Task: estimate the r2SCAN result for CrB-type YSi.
Answer: C44 51.7 GPa, C55 104 GPa and C66 63.7 GPa

Q: What does r2SCAN give for Ni2AgAl3 (P4/mmm, tetragonal)?
A: The C11 is 217 GPa, the C12 is 105 GPa, the C13 is 126 GPa, the C33 is 155 GPa, the C44 is 88.4 GPa and the C66 is 98.8 GPa.